DFT results

When wz-Al0.75Sc0.25N with a cation-site B concentration of 8.33% ((0001) film, equibiaxial strain +1%, one SQS realization, cell contents Al32Sc12B4N48) is calculated with r2SCAN+rVV10, the (Z*_11 + Z*_22)/2 of N, mean, with axis 3 along c is -2.69 e and the mean BEC of N along c is -2.89 e.